compound & symmetry & functional & remark & electron effective mass m* [m₀] \\
\hline
Ca₃SnTe₄ (calcium tin telluride) & #121 & DFT-PBEsol & - & 0.76 \\
Cd₄Mg₂SeS₃Te₂ & #1 & DFT (r2SCAN) & - & 0.17 \\
SrAl2O4 & Fd-3m & DFT (LDA) & - & 0.34 \\
ordered Rb₀.₅Cs₀.₅YSe₂ & #187 & DFT (r2SCAN) & - & 0.53 \\
CdBe₃Se₂Te₂ & #42 & SG4 & - & 0.35 \\
KNaYScSe4 & P2/m & DFT (r2SCAN) & doubtful & 0.72 \\
AcK₂SbS₄ & #10 & DFT (r2SCAN) & doubtful & 0.38 \\
AuAg₃CsRbSb₂ & #8 & DFT (r2SCAN) & - & 0.33 \\
BaTiN₂ (barium titanium nitride) & #129 & GLLB-SC & doubtful & 0.38 \\
MnGe₂I₆ & #12 & SCAN+rVV10 & doubtful & 1.36 \\
Cs2TaNbO6 & R3m & TASK & - & 1.56 \\
CdNa₂GeSe₄ & #121 & DFT (r2SCAN) & - & 0.41 \\
Cs₂TiSe₃ (cesium titanium selenide) & #63 & DFT-PBEsol & doubtful & 0.60 \\
SrCaMgTe₃ (strontium calcium magnesium telluride) & #15 & AK13 & doubtful & 0.48 \\
Zr₂TeSe₆ & #12 & vdW-DF-cx & - & 0.45 \\
ordered Cu₂ZrSe₁.₅S₁.₅ & #8 & DFT-PBEsol & doubtful: the gap is so narrow that the bands may be inverted & 0.63 \\
BaAu₂SnSe₄ (barium gold tin selenide) & #23 & DFT (LDA) & - & 0.36 \\
Ca2ZnH3O3F3 & Cm & DFT-PBEsol & - & 0.55 \\
Rb2AuLiSe2 & C2/m & DFT (r2SCAN) & - & 0.42 \\
NaTlS (sodium thallium sulfide) & #156 & DFT (LDA) & doubtful & 0.37 \\
Ag2PtF6 & R-3 & DFT (LDA) & doubtful: it relaxed to a cell whose proportions differ from the given one's by over 8% & 3.77 \\
ordered Li₃As₀.₅Sb₀.₅ & #187 & TM & - & 0.28 \\
MgZn3Se3Te & Pmm2 & HISS & - & 0.16 \\
Ag₂Lu₂Sr₃O₅Se₂ & #139 & DFT-PBEsol & - & 0.25 \\
intermetallic HfAuGa & #216 & LDA (VWN) & - & 0.38 \\
Cs₂PdH₂ (cesium palladium hydride) & #139 & DFT (r2SCAN) & - & 0.39 \\
PbBiF₅ (lead bismuth fluoride) & #15 & TASK & doubtful & 0.62 \\
Cu2CdSnTe3S & Cm & HISS & doubtful & 0.13 \\
Zn₂Cd₂Mg₂Se₃S₃ & #1 & r2SCAN+D3(BJ) & - & 0.18 \\
BaMgOS & P63mc & DFT (r2SCAN) & - & 0.32 \\
CsBrCl2 & R-3m & hybrid DFT (HSE06) & - & 0.93 \\
ordered Ba₀.₅Sr₀.₅HfO₃ & #146 & MS0 & - & 0.47 \\